First-principles data

Cd2Mg2S3Se (space group Pmm2) by MS2 → conduction-band effective mass 0.22 m_e
Si₂GeSn (space group P3m1, no. 156) by DFT-r2SCAN → DOS within ~0.2 eV of EF 0.193 states/eV per atom